Compound & Case & Functional & Remark & Lowest harmonic frequency in the band [cm^-1] & Maximum harmonic wavenumber among the band's modes [cm^-1] \\
\hline
amorphous SiO$_{2}$ surface carrying 4.1 × 10¹⁴ OH/cm² & band of the rock of CH3 bonded to Si (mixed with the motion of the slab's own bonds; the 2nd highest in wavenumber of 3 such; 3 modes per cell) at the reacting site after the step O-H* + SiMe3(NC4H8) → O-SiMe2(NC4H8)* + CH4, 1.5 nm² cell & r2SCAN+rVV10 & such values missed their lab check in r2SCAN+rVV10; one small patch, and a learned potential made the glass; the product may have lower forms & 730 & 749 \\
Si(100)-(2×1):H,NH$_{2}$ (one of each per dimer, NH$_{2}$ at the same end of every dimer in a row) & band of the rock of CH3 bonded to Si (mixed with the antisymmetric Si-C stretch of CH3 bonded to Si; the 2nd highest in wavenumber of 3 such; 2 modes per cell) at the reacting site after the step N-H* + SiMe3(NMe2) → N-SiMe3* + HNMe2, 1.2 nm² cell & r2SCAN+rVV10 & the product may have lower forms & 755 & 759 \\